Simulation summary

GaAl$_{4}$N$_{2}$P$_{3}$ (space group I$\bar{4}$m2) by r2SCAN meta-GGA (remark: doubtful: the gap is so narrow that the bands may be inverted) -> hole mass (harmonic mean over directions) 0.320 m_e
CsGeO6Cl (space group P312) by optB88-vdW (remark: doubtful) -> hole mass (harmonic mean over directions) 5.865 m_e
CaB$_{2}$F$_{8}$ (space group P$\bar{3}$m1), under biaxial strain of +1.6% in the (0001) plane by rev-vdW-DF2 (remark: doubtful) -> hole mass (harmonic mean over directions) 7.070 m_e
AuCl$_{3}$ (space group P2$_{1}$/c), at 4 GPa by rev-vdW-DF2 (remark: doubtful) -> hole mass (harmonic mean over directions) 1.181 m_e
GeH$_{2}$Br$_{2}$ (space group C2/m), lattice parameters set to GeH$_{2}$Cl$_{2}$ values by rVV10 (remark: doubtful) -> hole mass (harmonic mean over directions) 1.662 m_e
WMoO$_{6}$, two-dimensional structure, +0.8% equibiaxial in-plane strain by DFT (PBEsol) -> hole mass (harmonic mean over directions) 1.212 m_e, energy relative to the unstrained cell 1.029 meV/atom, mean in-plane stress, positive in tension 1.730 N/m
C4H10F4PbS2 (space group P21/c) by vdW-DF3-opt1 (remark: doubtful) -> hole mass (harmonic mean over directions) 8.395 m_e
Na$_{2}$Li$_{2}$MgZnTe$_{4}$ (space group Cm), under uniaxial strain of +1.2% in the [010] direction by r2SCAN meta-GGA -> hole mass (harmonic mean over directions) 0.599 m_e, energy relative to the unstrained cell 0.543 meV/atom, uniaxial stress, positive in tension 0.531 GPa
NaFeAlH6 (space group P312) by HSE06 hybrid DFT (remark: doubtful) -> hole mass (harmonic mean over directions) 7.099 m_e
Cl (space group Pbca), at 8 GPa by r²SCAN+D3(BJ) -> hole mass (harmonic mean over directions) 1.399 m_e
Ti$_{2}$Si$_{5}$C$_{7}$ (space group R3m) by GFN1-xTB (tight binding) -> hole mass (harmonic mean over directions) 1.502 m_e
rutile TiO2 (space group P42/mnm) by optPBE-vdW -> hole mass (harmonic mean over directions) 2.920 m_e; vs experimental value: TiO2 (anatase, I41/amd): hole mass = 0.8 m_e (298 K)
Sr$_{5}$Se$_{2}$S$_{2}$Te (space group Immm) by GAM -> hole mass (harmonic mean over directions) 0.514 m_e
Na$_{2}$TlSbO$_{4}$ (space group I$\bar{4}$2m) by DFT (PBEsol) -> hole mass (harmonic mean over directions) 1.661 m_e
Cd$_{5}$HgS$_{3}$Te$_{3}$ (space group Cm) by DFT (PBEsol) (remark: doubtful: the gap is so narrow that the bands may be inverted) -> hole mass (harmonic mean over directions) 0.109 m_e
Mg2HgCdSe4 (space group P31m) by MS0 -> hole mass (harmonic mean over directions) 0.315 m_e